{"formula": "Pt2CoIn", "sg": "P4/mmm, tetragonal", "xc": "DFT-PBEsol", "elastic constant C12 [GPa]": 182.3, "elastic constant C13 [GPa]": 170.5, "elastic constant C33 [GPa]": 286.8, "elastic constant C44 [GPa]": 93.56, "largest spin moment on one atom [μB]": 1.616, "Poisson's ratio (Hill average)": 0.337}
{"formula": "ZrWFe2", "sg": "P4/mmm, tetragonal", "xc": "DFT-PBEsol", "elastic constant C12 [GPa]": 149.7, "elastic constant C13 [GPa]": 181.0, "elastic constant C33 [GPa]": 271.3, "elastic constant C44 [GPa]": 51.59, "largest spin moment on one atom [μB]": 1.024, "Poisson's ratio (Hill average)": 0.378}
{"formula": "Co2ZnSn", "sg": "Fm-3m", "xc": "DFT-PBEsol", "elastic constant C12 [GPa]": 169.4, "elastic constant C44 [GPa]": 104.7, "largest spin moment on one atom [μB]": 0.192, "Poisson's ratio (Hill average)": 0.383}
{"formula": "PdNi2Tl", "sg": "P4/mmm, tetragonal", "xc": "DFT-PBEsol", "elastic constant C12 [GPa]": 142.5, "elastic constant C13 [GPa]": 146.5, "elastic constant C33 [GPa]": 183.0, "elastic constant C44 [GPa]": 81.42, "largest spin moment on one atom [μB]": 0.289, "Poisson's ratio (Hill average)": 0.356}
{"formula": "RhNiCu", "sg": "P3m1", "xc": "DFT-PBEsol", "elastic constant C12 [GPa]": 151.3, "elastic constant C13 [GPa]": 129.4, "elastic constant C33 [GPa]": 377.3, "elastic constant C44 [GPa]": 83.51, "largest spin moment on one atom [μB]": 0.674, "Poisson's ratio (Hill average)": 0.302}
{"formula": "MnFeSn2", "sg": "Fm-3m, cubic", "xc": "DFT-PBEsol", "elastic constant C12 [GPa]": 94.88, "elastic constant C44 [GPa]": 9.55, "largest spin moment on one atom [μB]": 2.871, "Poisson's ratio (Hill average)": 0.449, "longitudinal speed of sound in a polycrystal [km/s]": 3.628, "transverse speed of sound in a polycrystal [km/s]": 1.107}
{"formula": "MgGdCu2", "sg": "Fm-3m, cubic", "xc": "DFT-r2SCAN", "elastic constant C12 [GPa]": 55.68, "elastic constant C44 [GPa]": 21.46, "largest spin moment on one atom [μB]": 6.919, "Poisson's ratio (Hill average)": 0.358, "longitudinal speed of sound in a polycrystal [km/s]": 3.829, "transverse speed of sound in a polycrystal [km/s]": 1.801}
{"formula": "HfTiMnRu", "sg": "P4mm, tetragonal", "xc": "DFT-PBEsol", "elastic constant C12 [GPa]": 114.6, "elastic constant C13 [GPa]": 113.9, "elastic constant C33 [GPa]": 372.9, "elastic constant C44 [GPa]": 65.82, "largest spin moment on one atom [μB]": 0.669, "Poisson's ratio (Hill average)": 0.308}